formula & space group & method & spin polarisation near the Fermi level [%] & largest spin moment on one atom [μB] \\
\hline
Ti₂Cu₃Ga & #123 & r²SCAN & 23.14 & 0.616 \\